Computed values

Crystal, Symmetry, System, Theory, Remark, Mean electron mass [electron masses], lab value
GeBi3SbTe7, No. 156, -, r2SCAN meta-GGA, -, 0.16, -
beta-SiC, -, -, optB88-vdW, -, 0.29, electron mass 0.31 m_e (zincblende)
aluminum tantalum oxide AlTaO4, No. 36, (001) plane strained biaxially by -1.5%, r2SCAN meta-GGA, doubtful, 2.36, -
TaSbO5, No. 6, (100) plane strained biaxially by -0.8%, GGA-PBE, -, 0.49, -
ordered Ga0.25Al0.75N, No. 115, -, PBEsol+D3(BJ), -, 0.37, -
ordered Mg0.375Zn0.625O, No. 8, "-1.5% strain along the [100] axis, no transverse cell relaxation", GGA-PBEsol, -, 0.23, -
ordered Sn0.5Si0.5O2, No. 5, (100) plane strained biaxially by +1.5%, GGA-PBE, -, 0.63, -
ZrPtS2Se2, -, "two-dimensional structure, uniaxial strain of +4.5% parallel to the shortest primitive vector, no Poisson relaxation", WC, -, 0.41, -
Sc2Al3B3N8, No. 6, -, r2SCAN meta-GGA, -, 1.37, -
Al3P2As, P3m1, -, PBEsol+D3(BJ)-ATM, -, 0.31, -
LiCrS2, C2/m, -, GGA-PBEsol, doubtful, 0.67, -
lead gallium oxide PbGa2O4, No. 9, (001) plane strained biaxially by +0.75%, GLLB-SC, doubtful, 0.92, -
ordered In0.75Ga0.25Te, -, "two-dimensional structure, biaxially strained in plane by +1.5%", DFT-LDA, -, 0.13, -
tin beryllium sulfide SnBeS2, No. 8, -, DFT-LDA, -, 0.48, -
strontium barium fluoride SrBa2F6, No. 164, -, GGA-PBE, -, 0.49, -
ordered ZnTe0.75S0.25, No. 8, -, GGA-PBEsol, -, 0.12, -
lead tin sulfide PbSnS2, No. 156, -, r2SCAN meta-GGA, -, 0.54, -
magnesium zinc oxide Mg5ZnO6, No. 12, (001) plane strained biaxially by +1%, GGA-PBE, -, 0.31, -
CaZn5O6, R3, -, r2SCAN meta-GGA, -, 0.24, -
α-CsCl, Pm-3m, -, optB88-vdW, -, 0.34, -
BN, No. 194, (0001) plane strained biaxially by +1%, non-SCC DFTB+LJ (tight binding), -, 0.63, -
LaCo3B4O12, R32, -, GGA-PBEsol, -, 1.75, -
Ruddlesden–Popper Li2SrNb2O7, No. 139, -, GGA-PBE, -, 0.42, -
Ga3B2N5, No. 119, sheared by +4.5% between the [001] and [110] axes, r2SCAN meta-GGA, -, 0.34, -
lead titanium hafnium oxide Pb2TiHfO6, No. 25, -, DFT-LDA, doubtful, 0.98, -
lanthanum lutetium tantalum oxide LaLuTa2O8, No. 3, same cell size and shape as YLuTa2O8, SCAN, doubtful: the cell isn't fully relaxed, 1.75, -
ordered InSe0.25S0.75, No. 164, (0001) plane strained biaxially by +2%, PBE+D3(BJ), -, 0.08, -
ordered Sn0.125Si0.875C, No. 160, (0001) plane strained biaxially by +3%, GGA-PBE, -, 0.42, -
AlBP2, No. 6, +1% uniaxial deformation along [001], GGA-PBE, -, 0.37, -
ordered SnSe1.25S0.75, No. 8, (010) plane strained biaxially by +2%, LAK, -, 0.37, -
Li2GeWO6, P4/m, -, r2SCAN meta-GGA, -, 0.40, -
TiSiC2, P63mc, -4.5% uniaxial strain along [1-100], GGA-PBEsol, -, 0.39, -